Computed values

When monoclinic InGa2Al3P6 (Cm, monoclinic) (+1.6% strain along the [001] axis, no transverse cell relaxation) is calculated with GFN1-xTB (tight binding), the energy relative to the unstrained structure is 1.806 meV per atom and the uniaxial stress (+ tensile, − compressive) is 1.604 GPa. We ran PBE on CuGe3Te4 (Cmmm) (+1.6% uniaxial strain along [001]) and found that its density of electronic states g(E) within roughly 0.2 eV on either side of the Fermi level is 0.443 states/eV per atom, its energy relative to the unstrained structure is 1.305 meV per atom and its uniaxial stress (+ tensile, − compressive) is 1.099 GPa. When tetragonal LiNi2SbO4 (P4/nmm, tetragonal) is calculated with PBE+U, the enthalpy of formation is -1.49 eV atom⁻¹. We ran optB88-vdW on trigonal W2Re2S3Se5 (P3m1, trigonal) and found that its enthalpy of formation is -0.47 eV atom⁻¹.